- low-density a-InGaZnO4 model with ρ = 5.53 g·cm⁻³, O atom (bonded to 1 Ga and 2 Zn; 2.73 Å from the defect) at an O vacancy holding two H (charge 0; as two H on metals; the missing O was bonded to 1 Ga and 2 Zn; nearest metals Zn at 1.7 Å, Ga at 2.2 Å, Zn at 2.6 Å, Zn at 3.3 Å and Ga at 3.7 Å): HSE06 on r2SCAN geometries (remark: such values missed their lab check; a learned potential made the glass; includes a lasting rearrangement of the glass) ¹⁷O quadrupolar coupling constant C_Q 4.81 MHz